{"formula": "SrTiN₂", "sg": "P4/nmm", "xc": "DFT-r2SCAN", "density [g/cm^3]": 4.68, "E_compound − E_competing phases [meV/atom]": -134, "atomization energy per atom [eV per atom]": 5.62}